First-principles data

compound, symmetry, method, atomic volume [Å3/atom]
MgCdZn2O4, Amm2, r2SCAN+D3(BJ), 13.3